{"compound": "reaction Ni(CH3N(CH2)CH2CH2N(CH3)CH3)* → Ni* + CH3N(CH2)CH2CH2N(CH3)CH3* on Ni/Si-terminated NiSi(111)", "method": "rev-vdW-DF2", "remark": "this method puts whole depositions too far uphill", "ΔE_rxn (species adsorbed separately) [eV]": 0.40}
{"compound": "Mo dissolved interstitially in amorphous silicon nitride SiN:H with 20% H", "system": "defect charge +3, EF at mid-gap, mean over cells (lowest-energy site in each)", "method": "r2SCAN+rVV10 on r2SCAN geometries", "remark": "not checked against measurements; the glass is a bond-switching model; the guest binds to a flaw of the glass in some cells", "E_sol (ref. bulk Mo) [eV]": 5.61, "E_sol vs. isolated Mo atom [eV]": -0.38}
{"compound": "gaseous methylgallium (GaMe)", "system": "Ga atom (bonded to C), molecule in vacuo", "method": "r2SCAN on r2SCAN+rVV10 geometries", "Ga Bader charge (ground state) [e]": 0.50, "Bader charge on core-ionised Ga, counting the hole's positive charge [e]": 1.22}
{"compound": "beta-SiC", "system": "Pt-for-C substitution (Pt_{C}), net charge +2 e", "method": "PBEsol", "remark": "from a small supercell, whose images affect the defect strongly", "isotropic on-site force constant of Pt [eV/Å²]": 22.2}
{"compound": "aqueous-phase hydrolysis of the Sc-O linkage by H3O⁺ in the Sc(OH)2(H2O)-OSc(OH)2(H2O) cluster representing Sc2O3", "system": "hydrolysis in 1 M etchant with 3 extra explicit solvent waters", "method": "ωB97M-V/SMD//B3LYP-D4", "remark": "this method missed its lab check; the metal has fewer neighbors than in many solids, so may react far more easily than its film; the metal may hold too few waters; ωB97M-V's barriers on metals are below measured ones; forms with a further bridge, which can be much lower, were left out", "Gibbs free energy of activation ΔG‡ at 25 °C for the greatest climb from the reactants or any previously reached minimum [kJ mol⁻¹]": 64.6, "log10 of the pseudo-first-order Eyring rate constant per bond in s⁻¹ at 25 °C and 1 mol/L etchant": 1.5}
{"compound": "atomic O adsorbed on bare C54-TiSi2(001)", "system": "adsorbate density 0.64 nm^-2", "method": "optB88-vdW", "remark": "the thin slab distorts; the surface is metastable, as it has a lower form", "shortest bond length between an O atom of the adsorbate and an Ti atom of the surface [Å]": 1.88}
{"compound": "B3-type ZnO with cation-site occupancies of 16.7% Li and 16.7% B", "system": "no applied stress, one SQS realization with cell contents Zn32Li8B8O48", "method": "r2SCAN+rVV10", "effective number of nearest neighbors of O": 2.5, "mean O bond length [Å]": 1.673}
{"compound": "amorphous multicomponent oxide with In, Ga and Zn cations in a mole ratio of 2:1:1", "system": "O vacancy (charge +1; the missing O was bonded to 3 In and 1 Zn; nearest metals In at 1.9 Å, Zn at 2.2 Å, In at 2.3 Å, In at 2.4 Å and Ga at 3.3 Å)", "method": "r²SCAN", "remark": "not checked against measurements; a learned potential made the glass; this form is never the stable one in HSE06", "standard deviation of the complete electron paramagnetic resonance line shape from hyperfine coupling to indium, gallium and hydrogen nuclei [mT]": 295.4, "standard deviation of the full EPR spectrum due to In, Ga and H hyperfine splittings excluding the largest-contributing nucleus [mT]": 56.4, "normalized participation ratio of the spin density (~170-atom cell)": 0.050}
{"compound": "Ti5Si3", "space_group": "P63/mcm", "system": "jump of one host Ti atom into a neighboring Ti vacancy, 3.16 Å jump with fractional vector 0, 0.25, 0.5, from the 6g Ti site to an equivalent one", "method": "RPBE", "remark": "not checked against measurements; not relaxed in its magnetic state", "migration barrier [eV]": 1.98}
{"compound": "wurtzite AlN alloyed with Mg and Ta at 16.7% and 8.33% of the cation sites, respectively", "system": "zero stress, single Al36Mg8Ta4N48 SQS, homogeneous polarization switching via the nonpolar h-BN-like phase", "method": "PBEsol", "remark": "the same calculation in r2SCAN+rVV10 missed its lab check; real films switch at far lower fields", "intrinsic coercive field from max. dE/dP along the path, forward switching [MV/cm]": 17.2, "intrinsic Ec from the steepest slope of the path (backward) [MV/cm]": 16.0}
{"compound": "gaseous SnCl(NH2)2", "system": "name: diamidochlorotin", "method": "CCSD(T)//ωB97X-D3(BJ)", "remark": "not checked against measurements", "ionisation energy (vertical) [eV]": 8.02, "AIE [eV]": 7.28, "EA_v [eV]": 2.00, "adiabatic electron affinity (AEA) [eV]": 2.82, "first VDE of the corresponding monoanion [eV]": 3.60}
{"compound": "clean Si(001)-2×1, with one Ge atom in the nearest like top site that isn't bonded to the site", "system": "reaction PH3(g) → PH2* + H* (dissociative adsorption) at the two atoms of one dimer (bare Si and bare Si), 2.36 nm² cell", "method": "transition-state theory on RPBE//r2SCAN+rVV10", "remark": "r2SCAN+rVV10 missed its lab check on barriers; the adsorbed state is at another site", "log k (base 10, s⁻¹) referenced to the adsorbed state, T = 400 °C": 7.5, "log k (base 10, s⁻¹) referenced to the adsorbed state, T = 600 °C": 8.7, "log k (base 10, s⁻¹) referenced to the adsorbed state, T = 800 °C": 9.4, "log k (base 10, s⁻¹) referenced to the adsorbed state, T = 1000 °C": 9.9}